formula  system  functional  remark  initial-state contribution to the Zn 1s binding energy shift from the average over Zn atoms in the defect-free film [eV]  initial-state Zn 1s core-level shift (CLS) from the same atom's binding energy in the pristine structure [eV]
amorphous oxide of Ga and Zn in the atomic ratio 1:2  Zn atom (bonded to 4 O; 3.91 Å from the defect) at an O vacancy holding two H (charge +2; as one H on metal and a hydroxyl; the missing O was bonded to 1 Ga and 3 Zn; nearest metals Zn at 1.7 Å, Zn at 2.0 Å, Zn at 2.9 Å, Ga at 3.0 Å and Zn at 3.1 Å)  DFT (r2SCAN)  not checked against measurements; a learned potential made the glass; includes a lasting rearrangement of the glass; without the cell's charged background, about 0.2 eV higher per unit of positive charge; with the core hole its sign may differ  -0.41  0.02
a-In–Ga–Zn–O with cation ratio In:Ga:Zn = 1:3:6  Zn atom (bonded to 3 O and 1 H; to 5 O without the defect; 1.73 Å from the defect) at an O vacancy holding one H (charge -1; as H on metal; the missing O was bonded to 1 Ga and 3 Zn; nearest metals Zn at 1.9 Å, Zn at 2.0 Å, Ga at 2.1 Å, Zn at 2.7 Å and Ga at 2.8 Å)  DFT (r2SCAN)  not checked against measurements; a learned potential made the glass; metals trap two of the electrons, and in HSE06 such forms are almost never as stable as charge +1; without the cell's charged background, about 0.2 eV higher per unit of positive charge; with the core hole its sign may differ  0.07  0.46
amorphous Ga-Zn oxide (Ga:Zn = 1:5)  Zn atom (neighbours O at 1.92, 1.97 and 2.01 Å; H at 1.63 Å; nearest metal Zn at 2.93 Å; 1.63 Å from the defect) at an O vacancy holding one H (charge -1; as H on metal; the missing O was bonded to 4 Zn; nearest metals Zn at 1.9 Å, Zn at 2.0 Å, Zn at 2.1 Å, Zn at 2.2 Å and Zn at 3.4 Å)  DFT (r2SCAN)  not checked against measurements; a learned potential made the glass; it may ionize in a larger cell; metals trap two of the electrons, and in HSE06 such forms are almost never as stable as charge +1; without the cell's charged background, about 0.2 eV higher per unit of positive charge; with the core hole its sign may differ  0.12  0.42
a-In–Ga–Zn–O with cation ratio In:Ga:Zn = 1:1:4  Zn atom (neighbours O at 1.90 and 1.92 Å; H at 1.60 Å; nearest metal Zn at 2.98 Å; 1.6 Å from the defect) at an O vacancy with one H 3.0 Å away (charge -1; as H on metal; the missing O was bonded to 1 In and 2 Zn; the metals nearest to the vacant site are In at 1.5 Å, Zn at 1.7 Å, Zn at 2.6 Å, Ga at 3.1 Å and Zn at 3.1 Å)  DFT (r2SCAN)  not checked against measurements; a learned potential made the glass; metals trap two of the electrons, and in HSE06 such forms are almost never as stable as charge +1; without the cell's charged background, about 0.2 eV higher per unit of positive charge; with the core hole its sign may differ  0.80  0.99
amorphous oxide of In and Zn in the atomic ratio 1:5  Zn atom (neighbours O at 1.97, 1.98 and 2.01 Å; H at 1.58 Å; nearest metal Zn at 2.72 Å; 1.58 Å from the defect) at interstitial H (charge -1; as H on metal; nearest metals Zn at 1.6 Å, Zn at 1.8 Å, Zn at 2.2 Å, Zn at 3.3 Å and Zn at 3.3 Å)  DFT (r2SCAN)  not checked against measurements; a learned potential made the glass; usually not the lowest form at this charge; includes a lasting rearrangement of the glass; without the cell's charged background, about 0.2 eV higher per unit of positive charge; with the core hole its sign may differ  0.49  0.34
amorphous oxide of In and Zn in the atomic ratio 1:2  Zn atom (bonded to 4 O; 3.48 Å from the defect) at an O vacancy holding one H (charge -1; as H on metal; the missing O was bonded to 4 Zn; nearest metals Zn at 1.6 Å, Zn at 1.6 Å, Zn at 1.8 Å, Zn at 2.1 Å and Zn at 3.3 Å)  DFT (r2SCAN)  not checked against measurements; a learned potential made the glass; it may ionize in a larger cell; metals trap two of the electrons, and in HSE06 such forms are almost never as stable as charge +1; without the cell's charged background, about 0.2 eV higher per unit of positive charge; with the core hole its sign may differ  0.29  -0.09